Simulation summary

Crystal, System, Theory, Remark, per-cell infrared absorption intensity for light polarized normal to the surface [km/mol]
p(2×2) asymmetric-dimer phase of bare Si(100), "band of the symmetric C-H stretch of CH3 bonded to N (the higher in wavenumber of 2 such; one mode per cell) at the reacting site after the step Hf(NEtMe)4 → Hf(NEtMe)3* + NEtMe*, 1.2 nm² cell", r²SCAN+rVV10, "not checked against measurements; this method's intensities are noisy on Si and Ge, and weak ones by twofold or more; the product may have lower forms", 0.1
amorphous SiO2 with 4.1 OH/nm², "band of the symmetric C-H stretch of CH3 bonded to Si (2 modes per cell) at the reacting site after the step O-H* + SiMe3(NMe2) → O-SiMe2(NMe2)* + CH4, 1.5 nm² cell", rev-vdW-DF2, "not checked against measurements; one small patch, and a learned potential made the glass; the product may have lower forms", 1.5